Formula  Space group  System  Method  Surface energy [J/m2]
K2TaNbO6  P4mm  (101) surface  r2SCAN  1.0
MgSi2O5  Ima2, no. 46  (010) slab  r2SCAN  1.5